We ran DFT-r2SCAN on a Mo substitutional on Ga in ZB GaAs (defect charge of -1) and found that its Mo–As distance to the 4 nearest As neighbors is 2.43 Å and its force constant k of the Mo–As stretch (4 nearest As atoms) is 9.7 eV/Å².